First-principles data

| crystal | space group | method | remark | long-wavelength transverse optical (TO) phonon frequency [cm-1] | lab value |
|---|---|---|---|---|---|
| ZnWO4 (zinc tungstate) | P2/c | r2SCAN+D3 | the highest polar mode's | 864 | - |
| B1 rubidium iodide | - | r²SCAN | - | 74.8 | zone-centre TO phonon 74.3 cm⁻¹ (single crystal, 298 K) |
| CdSiP2 | I-42d | GGA-PBE | the highest polar mode's | 458 | - |
| rock-salt BaSe | Fm-3m | MS2 | - | 105 | zone-centre TO phonon 100 cm⁻¹ |
| RbClO3 (rubidium chlorate) | R3m | GGA-PBEsol | the highest polar mode's | 927 | - |
| calcite-type iron borate | R-3c | PBE+U | the highest polar mode's | 1167 | - |
| monoclinic gallium telluride | - | r2SCAN+D3 | the highest polar mode's | 277 | - |
| delafossite copper indium oxide | R-3m | BLYP | the highest polar mode's | 559 | - |